Computed values

With r²SCAN with HSE06's shift, we obtain for amorphous Si53N39O8 at 2.788 g/cm³ (remark: a learned potential made the glass; this method failed a lab check: refractive index) an index of refraction at 633 nm of 2.735. With r²SCAN with HSE06's shift, we obtain for amorphous ZnAlOx (Zn:Al = 74:26) (remark: a learned potential made the glass) an index of refraction at 633 nm of 1.895. With r²SCAN with HSE06's shift, we obtain for amorphous Si7H3 (density 1.919 g/cm³) (remark: a learned potential made the glass; this method failed a lab check: refractive index) an index of refraction at 633 nm of 3.354. With r²SCAN with HSE06's shift, we obtain for amorphous In53Ga37Ge10 oxide (remark: a learned potential made the glass) an index of refraction at 633 nm of 2.009. Calculations on amorphous InGaMgOx (In:Ga:Mg = 71:16:13) with r²SCAN with HSE06's shift (remark: a learned potential made the glass) yield an index of refraction at 633 nm of 2.079. With r²SCAN with HSE06's shift, we obtain for amorphous In-Sn-O (cation ratio In:Sn = 62:38) (remark: a learned potential made the glass) an index of refraction at 633 nm of 2.124. With r²SCAN with HSE06's shift, we obtain for amorphous Si94O6 at 2.232 g/cm³ (remark: a learned potential made the glass; this method failed a lab check: refractive index) an index of refraction at 633 nm of 4.166. With r²SCAN with HSE06's shift, we obtain for amorphous SiBAlLaOx (Si:B:Al:La = 37:24:22:17) (remark: a learned potential made the glass) an index of refraction at 633 nm of 1.638. Calculations on amorphous Zn-Ga-In-O (cation ratio Zn:Ga:In = 39:33:28) with r²SCAN with HSE06's shift (remark: a learned potential made the glass) yield an index of refraction at 633 nm of 2.005. With r²SCAN with HSE06's shift, we obtain for amorphous In46Sn42Si12 oxide (remark: a learned potential made the glass) an index of refraction at 633 nm of 2.010. With r²SCAN with HSE06's shift, we obtain for amorphous ZnInAlOx (Zn:In:Al = 66:24:10) (remark: a learned potential made the glass) an index of refraction at 633 nm of 2.053. With r²SCAN with HSE06's shift, we obtain for amorphous ZnSiSnAlOx (Zn:Si:Sn:Al = 45:28:15:12) (remark: a learned potential made the glass) an index of refraction at 633 nm of 1.798. With r²SCAN with HSE06's shift, we obtain for amorphous Zn-In-Sn-O (cation ratio Zn:In:Sn = 43:33:24) (remark: a learned potential made the glass) an index of refraction at 633 nm of 2.115. With r²SCAN with HSE06's shift, we obtain for amorphous SnInZnGaOx (Sn:In:Zn:Ga = 45:29:18:8) (remark: a learned potential made the glass) an index of refraction at 633 nm of 2.093. With r²SCAN with HSE06's shift, we obtain for amorphous In64Al20Ga16 oxide (remark: a learned potential made the glass) an index of refraction at 633 nm of 1.986. Calculations on amorphous SnZnSiGaOx (Sn:Zn:Si:Ga = 31:30:24:15) with r²SCAN with HSE06's shift (remark: a learned potential made the glass) yield an index of refraction at 633 nm of 1.860. Calculations on amorphous Zn56Ga26Sn18 oxide with r²SCAN with HSE06's shift (remark: a learned potential made the glass) yield an index of refraction at 633 nm of 2.017. Calculations on amorphous ZnSiGaOx (Zn:Si:Ga = 54:30:16) with r²SCAN with HSE06's shift (remark: a learned potential made the glass) yield an index of refraction at 633 nm of 1.781. With r²SCAN with HSE06's shift, we obtain for amorphous Al82La18 oxide (remark: a learned potential made the glass) an index of refraction at 633 nm of 1.765. Calculations on amorphous ZnHfTeOx (Zn:Hf:Te = 28:14:58) with r²SCAN with HSE06's shift (remark: a learned potential made the glass) yield an index of refraction at 633 nm of 2.128. With r²SCAN with HSE06's shift, we obtain for amorphous Sn40Ga36Al24 oxide (remark: a learned potential made the glass) an index of refraction at 633 nm of 1.921. Calculations on amorphous Si82H18 at 2.229 g/cm³ with r²SCAN with HSE06's shift (remark: a learned potential made the glass; this method failed a lab check: refractive index) yield an index of refraction at 633 nm of 4.025. Calculations on amorphous Zn-Sn-In-O (cation ratio Zn:Sn:In = 53:26:21) with r²SCAN with HSE06's shift (remark: a learned potential made the glass) yield an index of refraction at 633 nm of 2.098. With r²SCAN with HSE06's shift, we obtain for amorphous In85Ge15 oxide (remark: a learned potential made the glass) an index of refraction at 633 nm of 2.086. Calculations on amorphous Sn64In36 oxide with r²SCAN with HSE06's shift (remark: a learned potential made the glass) yield an index of refraction at 633 nm of 2.093. Calculations on amorphous Sn-Zn-O (cation ratio Sn:Zn = 61:39) with r²SCAN with HSE06's shift (remark: a learned potential made the glass) yield an index of refraction at 633 nm of 2.083. With r²SCAN with HSE06's shift, we obtain for amorphous InSiGaOx (In:Si:Ga = 73:21:6) (remark: a learned potential made the glass) an index of refraction at 633 nm of 1.954. With r²SCAN with HSE06's shift, we obtain for amorphous SiBAlTiOx (Si:B:Al:Ti = 59:21:15:5) (remark: a learned potential made the glass) an index of refraction at 633 nm of 1.516. With r²SCAN with HSE06's shift, we obtain for amorphous In-Sn-Zn-O (cation ratio In:Sn:Zn = 54:25:21) (remark: a learned potential made the glass) an index of refraction at 633 nm of 2.118. Calculations on amorphous SiMgLaOx (Si:Mg:La = 65:28:7) with r²SCAN with HSE06's shift (remark: a learned potential made the glass) yield an index of refraction at 633 nm of 1.574. With r²SCAN with HSE06's shift, we obtain for amorphous SnAlInOx (Sn:Al:In = 51:31:18) (remark: a learned potential made the glass) an index of refraction at 633 nm of 1.977. With r²SCAN with HSE06's shift, we obtain for amorphous Zn-Sn-In-O (cation ratio Zn:Sn:In = 68:25:7) (remark: a learned potential made the glass) an index of refraction at 633 nm of 2.083.